DFT results

Crystal & Symmetry & Case & Theory & Remark & E_ads of COOH (RPBE) [eV] & E_ads of HCOO (RPBE) [eV] & Difference in adsorption energies ΔΔE_ads(COOH − HCOO) at the RPBE level [eV] \\
\hline
Co5GeB2 (001) & I4/mcm & slab: large & RPBE & - & -0.49 & -0.81 & 0.32 \\
orthorhombic nickel germanide (011) & - & slab: large & RPBE & - & -0.20 & -0.89 & 0.69 \\
Fe2Si (diiron silicide) & P-3m1 & (0001) face, slab: large & RPBE & - & -0.77 & -1.91 & 1.140 \\
Ni4AgBi5 (001) & Cmcm & slab: large & RPBE & relaxed again to a volume 8% larger than its try's & -0.91 & -1.41 & 0.50 \\
Ni3P2 (001) & I4/mmm & slab: large & RPBE & - & -0.43 & -0.52 & 0.09 \\
CoNi2Ga3 (11-20) & P-3m1 & - & RPBE & - & -0.39 & -0.71 & 0.32 \\
tetragonal germanium arsenide (101) & - & slab: large & RPBE & - & -0.33 & -0.84 & 0.51 \\
CoTeS & Pca21 & (012) surface, slab: large & RPBE & - & -0.03 & -0.07 & 0.04 \\
Cu2Cd4ZnInS8 & P-42m & (110) surface, slab: large & RPBE & - & -0.81 & -0.21 & -0.59 \\